Calculated properties

P-doped 4H-SiC (P6₃mc, 3.0×10²¹ cm⁻³, 6.25% of C sites substituted), periodic array of neutral dopants, site beside 4 Si (hexagonal), at the undoped r2SCAN lattice, site symmetry 3m by r2SCAN (remark: not checked against measurements; another form is close in energy, and other methods may prefer it) → linear lattice strain per dopant density 4.14 Å³, calculated change in the band gap from the dopants' lattice strain alone -0.009 eV
P-4m2 Si<sub>3</sub>Ge doped with 1.5×10²¹ cm⁻³ C (4.17% of the Si sites), ordered alloy, periodic array of neutral dopants, site beside 4 Si, at the undoped r2SCAN lattice, site symmetry -42m by r2SCAN (remark: not checked against measurements; another form is close in energy, and other methods may prefer it) → linear lattice strain per dopant density -8.14 Å³, calculated change in the band gap from the dopants' lattice strain alone -0.086 eV